DFT results

We ran DD-PBE0 on HSE06 geometries on the point defect Sc_i in silicon-I (charge 0, spin 3/2, about Td symmetry, nucleus: Si with 4 Si at 2.34 to 2.45 Å and 1 Sc at 2.79 Å, 2.79 Å from the atom with the most spin, mean of 6 alike) (remark: the ground state is unsure; sensitive to the k-mesh) and found that its atomic spin population (Voronoi partitioning) is 0.117 electrons.

We ran r²SCAN on HSE06 geometries on O_C–V_Si in zinc-blende silicon carbide (3C polytype, charge 0, spin 1, about C3v symmetry, nucleus: C with 4 Si at 1.88 to 1.91 Å, 2.98 Å from the atom with the most spin, mean of 3 alike) and found that its atomic spin population (Voronoi partitioning) is 0.026 electrons.

When C_O–N_O in baddeleyite-type hafnia (charge +2, spin 1/2, on the O site with 3 Hf at a mean 2.08 Å and the O site with 3 Hf at a mean 2.08 Å, about C1 symmetry, nucleus: Hf with 5 O at 2.05 to 2.15 Å, 1 N at 2.25 Å and 1 C at 2.27 Å, 2.27 Å from the atom with the most spin) is calculated with HSE, the atomic spin population (Voronoi partitioning) is 0.145 electrons, the net p-electron spin within the atom's projector augmented-wave sphere is 0.008 electrons and the d-orbital spin population in the atom's PAW sphere is 0.121 electrons.